Calculated properties

compound & symmetry & system & theory & remark & result \\
\hline
one extra Ba atom in porous carbon-doped silicon oxide (SiCOH) with two methyl groups for each three Si & - & E_F = (E_VBM + E_CBM)/2 & PBEsol on r2SCAN geometries & not checked against measurements; the glass is a bond-switching model & thermodynamically stable charge state 2 e \\
OH-terminated α-cristobalite SiO₂(101) with 4.9 OH nm⁻² as single silanols & - & reaction O-H* + SiCl4 + MeNH2 → O-SiCl3* + MeNH2·HCl (first ligand exchange), 1.63 nm² supercell & r2SCAN+rVV10 & not checked against measurements & pre-reaction co-adsorption energy of both molecules, negative if bound -1.37 eV; final-state energy with the by-product desorbed, referenced to the isolated reactants -0.93 eV; final-state energy with the by-product desorbed, referenced to the isolated reactants (best site found) -1.14 eV; energy of reaction with all products still adsorbed, relative to the isolated reactants -2.52 eV; gaseous product desorption energy 1.58 eV \\
clean TiN(100) & - & surface Ti atom (bonded to 5 N, and to Si of the adsorbate; level with the adsorbate-free surface's top heavy atom) beside the adsorbed product of the step Si2H6 → SiH3* + SiH3*, coverage = 0.86/nm2 & r2SCAN ΔSCF on r2SCAN+rVV10 geometries & its lab check passed, but had no case like this; its calibration, in a metal, may not carry over; the product may have lower forms & E_B(Ti 2p3/2) (E_F = 0, calibrated to one experimental line) 454.69 eV \\
bare Cu(100) & - & recoil ejection of Cu from the surface, kick 50° from the outward normal at a random open azimuth to the Cu atom, which has 8 Cu-Cu bonds to the surface and is outermost, 1.01 nm² cell at 0 K & DFT-r2SCAN & this method missed its lab check on differences between elements' cohesive energies & energy cost of removing a neutral copper atom with all atomic positions fixed 4.54 eV \\
zinc-blende gallium(III) phosphide & F-43m & N_P–Mg_Ga pair, global-minimum configuration found for each charge state & DFT-HSE06 & not checked against measurements & relaxation volume (charge state -1, electron reservoir at the VBM) -16.6 Å³; ΔV_rel (q = -1, E_F = E_C) -13.5 Å³; strain derivative of the defect formation energy, dE_f/dε, for biaxial tension in the (001) plane, q = -1, E_F at the VBM 104 meV/%; rate of change of the formation energy with uniaxial-stress tensile strain along [110], q = -1, Fermi energy at the valence band edge, lowest value over orientations 41 meV/%; maximum strain derivative of the defect formation energy over orientations, uniaxial tension along [110], charge state -1, Fermi level at the VBM 60 meV/% \\
the reaction ZrBr4* + H* → ZrBr3* + HBr* on Si-terminated ZrSi2(021) (axes c < a < b) & - & - & optB88-vdW//rev-vdW-DF2 & this method puts whole depositions too far uphill & ΔE_r (each adsorbed species calculated separately) 1.23 eV \\
aqueous cleavage of the Si-O bond of Si(CH3)2-O in the ring Si(CH3)2O(SiH2O)3 (a cluster model of a low-k organosilicate) by water & - & pure water, 3 explicit water molecules added, direct reaction, no adduct formed & ωB97M-V/SMD//B3LYP-D4 & this method missed its lab check; the change with temperature is unreliable & Gibbs free energy barrier at 80 °C (largest rise from the reactants or any preceding minimum) 141.7 kJ mol⁻¹; per-bond log10 TST rate (rate in s⁻¹) in water alone at T = 80 °C -8.1; Gibbs free energy barrier at 160 °C (largest rise from the reactants or any preceding minimum) 157.7 kJ mol⁻¹; per-bond log10 TST rate (rate in s⁻¹) in water alone at T = 160 °C -6.1 \\
thermal ALD of Ru on the Ru(10-11) surface from cyclopentadienyl ethyl(dicarbonyl)ruthenium and NH₃ & - & doses: 10 Pa for 2 s then 100 Pa for 10 s, with 5 s purges & a mean-field microkinetic model on RPBE//rev-vdW-DF2 (worse than guessing on published processes) & this model missed its lab check; the model has no sink for the precursor's carbon, so any that stays limits growth; no growth of Ru, with solid C favoured; that may be false, as this functional puts deposition too far uphill & net growth per cycle (GPC) of Ru at 100 °C 0.00 atoms/nm²; net growth per cycle (GPC) of Ru at 200 °C 0.00 atoms/nm²; net growth per cycle (GPC) of Ru at 300 °C 0.0054 atoms/nm² \\
subsurface P interstitial in NiAl(110) (Al/Ni termination) & - & 1.4 P atoms/nm², lowest-energy site 2.15–4.3 Å below the surface & BEEF-vdW on rescaled rev-vdW-DF2 geometries & the same calculation in rev-vdW-DF2 missed its lab check on pure metals; a host atom moved far off its site; metastable, as a structure with a displaced host atom lies lower & P absorption energy E_abs referenced to gas-phase PH₃ − 3/2 H₂ (negative values are exothermic) 2.88 eV; energy difference ΔE with respect to P at the surface adsorption site 3.77 eV \\
hydroxylated monoclinic ZrO₂(-111) surface carrying 4.5 bridging OH per nm² & - & ordered monolayer of the silanetriol C12H28O3Si (O-H* + R-Si(OH)3 → O-Si(OH)2R* + H2O, R = dodecyl), coverage 2.25 molecules nm⁻², 1 per surface cell & BEEF-vdW on rev-vdW-DF2 geometries & not checked against measurements; the silanes aren't cross-linked; protons moved, so the layer isn't quite the equation's product; includes a rearrangement of the surface & ΔE_rxn per molecule (vs uncoated surface + gas, negative if favourable) -1.86 eV \\
O vacancy occupied by a single H atom in amorphous In-Hf-Zn-O (In:Hf:Zn = 3:1:2) & - & mean across sites & DD-PBE0 & a learned potential made the glass; not checked against measurements; some of its traps are shallow in r2SCAN, and may ionise in a larger cell; at some sites another trap is over 1 eV lower & (+/-) defect level below the bottom of the conduction band -0.11 eV; thermodynamic transition level ε(+1/-1) measured downwards from the CBM, after any downhill hop in each charge state -0.24 eV \\
CO adsorbate on the clean (0001) surface of rhenium & - & undissociated, 0.95 molecules/nm² & rev-vdW-DF2 & the same calculation in r2SCAN+rVV10 missed its lab check & binding energy to the surface (negative if bound) -2.00 eV \\